r2SCAN run on zincblende SiC, S on the C site (SC) finished: Q_Bader(S), q = +2 = -1.65 e, Q_Bader(S), q = +1 = -1.64 e
scalar-relativistic r2SCAN run on an isolated pair of neutral B and Sr atoms, lowest electronic state found, classical scattering by the repulsive part of the potential, Sr striking B at rest, by laboratory energy (remark: not checked against measurements) finished: Sn(E = 911 eV) = 449 eV Å², Sn(E = 2732 eV) = 725 eV Å², Sn(E = 9105 eV) = 1050 eV Å², Sn(E = 27316 eV) = 1290 eV Å²
rev-vdW-DF2//r2SCAN+rVV10 run on a-TiO₂ with a surface OH coverage of 4.1 per nm², reaction [C6H6N]* + TiCl4 → Cl* + [C6H6N]TiCl3 at a full inhibitor layer of aniline (bound by aniline + OH* → C6H6N* + H2O; 2.7 per nm²), less one molecule per cell,, cell footprint 1.46 nm² (remark: not checked against measurements; one patch of a glass that a learned potential made) finished: reaction energy to the fully separated products, referenced to the separated reactants = -0.02 eV
LDA on r2SCAN+rVV10 geometries run on tetragonal P4mm KNbO₃(001) ferroelectric capacitor with Al(001) electrodes under short-circuit boundary conditions, 16 cation planes thick, ending in NbO2 below and KO above, fcc Al strained to fit the film, abrupt single-domain model, at the bottom electrode (remark: the same calculation in r2SCAN+rVV10 missed its lab check; an electrode reconstructed; sensitive to the k-mesh; carriers spilled into the film in r2SCAN+rVV10, so barriers and fields reflect a pinned band edge, not the interface; includes any change in the interface's bonding) finished: change in electron Schottky barrier height on polarization reversal (P away from minus toward the electrode) = -0.01 eV
PBE0-D3(BJ)//ωB97X-D3(BJ) run on product complex of the vapor-phase ligand redistribution PtF₆ + BH₃ → PtHF₅ + BH₂F, triplet electronic state (remark: not checked against measurements; strong spin-orbit coupling is left out) finished: enthalpy change from the free reactants at 298 K = -283.3 kJ mol⁻¹
transition-state theory on r2SCAN+rVV10 run on wurtzite ZnO(0001) with a bridging hydroxyl coverage of 5.6 OH/nm², reaction O-H* + InMe3 → O-InMe2* + CH4 (first ligand exchange), cell cross-section 1.08 nm² parallel to the surface (remark: this method missed its lab check on barriers; the polar slab has an unscreened field) finished: log₁₀ of the first-order rate constant for reaction from the adsorbed state, in s⁻¹, at 100 °C = 3.7, log₁₀ of the first-order rate constant for reaction from the adsorbed state, in s⁻¹, at 200 °C = 5.6, log₁₀ of the first-order rate constant for reaction from the adsorbed state, in s⁻¹, at 300 °C = 6.9, log₁₀ of the first-order rate constant for reaction from the adsorbed state, in s⁻¹, at 400 °C = 7.8
rev-vdW-DF2 run on elementary step cyclo[C(CH₂CH₃)CH₂CH₂CH₂CH₂]* → cyclo[C(CH₂CH₃)CH₂CH₂CH₂CH]* + H* on the Rh(111) surface (remark: this method missed its lab check) finished: forward barrier Ea,fwd, referenced to the adsorbed reactant = 0.21 eV
r2SCAN run on glassy In₂O₃, In atom (bonded to 6 O; to 5 O without the defect; 3.83 Å from the defect) at an O vacancy (charge 0; the missing O was bonded to 3 In; nearest metals In at 1.5 Å, In at 2.0 Å, In at 2.3 Å, In at 3.4 Å and In at 3.6 Å) (remark: not checked against measurements; a learned potential made the glass; it may ionize in a larger cell; with the core hole its sign may differ) finished: initial-state In 1s binding energy relative to the average for indium in the defect-free film = -0.10 eV, defect-induced initial-state shift in the In 1s binding energy of the same atom = -0.13 eV
a collision-limit estimate on ωB97M(2)//PBE0-D3(BJ) run on the gas-phase reaction PCl2(OiPr) → PCl2 + OiPr (remark: not checked against measurements) finished: log10 of the upper limit to the high-pressure-limit rate constant (s⁻¹) at 200 °C = -22.1, log10 of the upper limit to the high-pressure-limit rate constant (s⁻¹) at 300 °C = -14.8, log10 of the upper limit to the high-pressure-limit rate constant (s⁻¹) at 400 °C = -9.6
r2SCAN + a Boltzmann size-effect model run on L12 Pd₃Sc in No. 221, single-crystalline, (111) top surface, in-plane current with I ⟂ [101̄], specularity parameter p = 0 at all surfaces (remark: not checked against measurements; its bulk resistivity comes from a calculation that missed its lab check) finished: electrical resistivity at T = 295 K for a square cross-section interconnect line with 5 nm width = 40.7 μΩ-cm, electrical resistivity at T = 295 K for a square cross-section interconnect line with 10 nm width = 26.6 μΩ-cm, electrical resistivity at T = 295 K for a square cross-section interconnect line with 20 nm width = 19.1 μΩ-cm
ωB97M-V//PBE0-D3(BJ) run on gas-phase reaction Ru(MeCp)(dmpd) + NH3 → Ru(MeCp)(NH2) + Hdmpd, dmpd: 2,4-dimethylpentadienyl (remark: not checked against measurements; the saddle lies below the separated products; the barrier from the reactants' complex may be much higher) finished: HTS − ΣH(separated reactants) at 298 K, one step = 107.4 kJ mol⁻¹, single-step Gibbs energy of the transition state relative to separated reactants at 298 K and 1 bar = 157 kJ mol⁻¹, single-step Gibbs energy of the transition state relative to separated reactants at 500 K and 1 bar = 191 kJ mol⁻¹, single-step Gibbs energy of the transition state relative to separated reactants at 700 K and 1 bar = 224 kJ mol⁻¹
r2SCAN run on wurtzite AlN with Ca on 12.5% of the cation sites and Zr on 12.5% of the cation sites, stress-free, one quasi-random Al36Ca6Zr6N48 cell, single domain (remark: the same calculation in r2SCAN+rVV10 missed its lab check) finished: piezoelectric charge constant d33 = 12.6 pm/V, piezoelectric charge constant d31 = -4.8 pm/V, piezoelectric charge constant d15 = -3.0 pm/V, d33,f with in-plane substrate clamping, along c = 7.97 pm/V
PBE0-D3(BJ) run on the gas-phase reaction WCl2(OH)4 → WCl2(OH)3 + OH (remark: not checked against measurements) finished: DH_298 (bond dissociation enthalpy) = 299.3 kJ mol⁻¹, reaction entropy ΔSr (298 K, 1 bar) = 163 J/(mol K)
r2SCAN run on amorphous In-Ga-Zn oxide (In:Ga:Zn = 4:2:3), Zn atom (neighbours O at 1.94, 2.06 and 2.08 Å; H at 1.63 Å; nearest metal In at 3.13 Å; 1.63 Å from the defect) at interstitial H (charge -1; as H on metal; nearest metals Zn at 1.6 Å, In at 1.9 Å, In at 2.4 Å, In at 3.1 Å and In at 3.2 Å) (remark: such values missed their lab check; a learned potential made the glass; usually not the lowest form at this charge; includes a lasting rearrangement of the glass) finished: ⁶⁷Zn quadrupole coupling constant (C_Q) = -19.2 MHz, ηQ = 0.50
ωB97M-V//ωB97X-D3(BJ) run on gas-phase dissociation AlCl(OSiMe3)⁺ (rearranged) → Al(OSiMe3) + Cl⁺ (remark: not checked against measurements) finished: dissociation energy D_0 = 9.20 eV
PBEsol run on Pt2CuAl in P4/mmm, r2SCAN structure finished: ballistic conductance per unit area across the (001) plane = 0.402 ×10¹⁵ S/m², ballistic conductance per unit area across the (100) plane = 0.323 ×10¹⁵ S/m², ballistic conductance per unit area across the (110) plane = 0.314 ×10¹⁵ S/m², ballistic conductance per unit area across the (101) plane = 0.381 ×10¹⁵ S/m², ballistic conductance per unit area across the (111) plane = 0.359 ×10¹⁵ S/m²
ωB97X-D3(BJ) run on gaseous AlMe2(OiPr)⁺, doublet, cation of: isopropoxodimethylaluminium (DMAI) finished: center-to-ligand d_min(Al–C) = 1.930 angstrom, maximum Al–C distance (central atom to ligand) = 2.203 angstrom, Al–O separation = 1.617 angstrom, C–Al–C valence angle = 106 °, smallest C–Al–O bond angle = 109 °, maximum C-Al-O angle = 145 °
r2SCAN run on InGaZnO₄ (amorphous, low density, 5.53 g/cm³), O vacancy (charge +1; the missing O was bonded to 3 In and 1 Ga; nearest metals Ga at 2.2 Å, In at 2.3 Å, In at 2.4 Å, In at 2.8 Å and In at 3.0 Å) (remark: not checked against measurements; a learned potential made the glass; this form is never the stable one in HSE06) finished: standard deviation σ of the entire In, Ga and H hyperfine pattern in ESR = 530.8 mT, root-mean-square width of the entire electron spin resonance spectrum arising from indium, gallium and hydrogen hyperfine interactions (neglecting the nucleus that broadens it most) = 4.6 mT, fractional spin participation ratio in a supercell of approximately 170 atoms = 0.033
ωB97M-V//ωB97X-D3(BJ) run on gaseous RuO3, name: ruthenium trioxide (remark: not checked against measurements; unsure, as CCSD(T) disagrees) finished: vertical first electron affinity = 2.83 eV, EA_adiab = 3.18 eV
HSE06 on r2SCAN geometries run on amorphous oxide of In and Zn in the atomic ratio 5:1, O atom (bonded to 3 In; 2.97 Å from the defect) at an O vacancy holding one H (charge +1; as H on metal; the missing O was bonded to 3 In; nearest metals In at 2.1 Å, In at 2.3 Å, In at 2.5 Å, In at 3.1 Å and In at 3.2 Å) (remark: such values missed their lab check; a learned potential made the glass) finished: ¹⁷O quadrupolar coupling constant C_Q = 4.48 MHz
transition-state theory on rev-vdW-DF2//r2SCAN+rVV10 run on hydroxylated m-ZrO₂(1̄11) with 4.5 bridging OH/nm², bis(ethylcyclopentadienyl)ruthenium adsorbed on a full inhibitor layer of ethanol (bound by EtOH + OH* → C2H5O* + H2O; 4.5 per nm²), less one molecule per cell,, cell footprint 1.33 nm² (remark: not checked against measurements; with estimated vibrations) finished: molecular desorption activation energy from the local Arrhenius slope at 250 °C = 0.62 eV, log10[k_des,mol (s⁻¹)] at 150 °C = 10.8, log10[k_des,mol (s⁻¹)] at 250 °C = 12.3
r2SCAN+rVV10//rev-vdW-DF2 run on reaction Ni(acac)2* + H* → Ni(acac)* + Hacac* on Ni/Si-terminated NiSi(111) precovered with 2.6 H per nm², 1.54 nm² cell, Hacac: acetylacetone (enol), acac: acetylacetonate (remark: the same calculation in rev-vdW-DF2 missed its lab check on clean surfaces' barriers; the layer rearranges into a higher form than its reference, and a lower one may exist; only an estimate, as no saddle converged) finished: Ea relative to separately adsorbed reactants = 1.51 eV
PBEsol run on cubic rocksalt (B1) GaN with calcium and silicon substituting 8.33% and 8.33% of the cations, respectively, stress-free, Ga₄₀Ca₄Si₄N₄₈ SQS supercell, one configuration (remark: the same calculation in r2SCAN+rVV10 missed its lab check) finished: ΔE relative to wurtzite = 661.2 meV per formula unit
r2SCAN-D4/SMD//B3LYP-D4 run on the aqueous cleavage of the As-O bond of As(OH)2-OAs(OH)2 (a cluster model of the native oxide of a III-V compound of As) by HF with H3O⁺, 3 further explicit waters, etchant at 1 mol/L, its parts already together, direct path with no adduct (remark: this method missed its lab check) finished: overall free-energy barrier ΔG‡ (25 °C, largest climb from the reactants or any earlier minimum) = 50.3 kJ mol⁻¹, log10 k (Eyring, per bond, k in s⁻¹, 25 °C, 1 M preassociated etchant) = 4.0